{"formula": "K2Mo2O7", "sg": "P-1", "xc": "r2SCAN", "static relative permittivity": 10, "expt.": "static permittivity = 7.5 (triclinic, ceramic, microwave frequency, sintered at 460 °C)"}
{"formula": "intermetallic MgAgAu2", "sg": "I4/mmm", "xc": "PBEsol + spin-orbit coupling", "temperature coefficient of resistance (TCR) at 300 K [% per K]": 0.35, "ρ(77 K) [μΩ-cm]": 0.97, "8 nm wire resistivity at 300 K along the best of three axes [μΩ-cm]": 15, "current-weighted average electron MFP ⟨ℓ⟩ at 300 K [nm]": 20, "Drude relaxation time at 300 K [fs]": 16, "κe (Wiedemann–Franz, 300 K) [W m⁻¹ K⁻¹]": 160}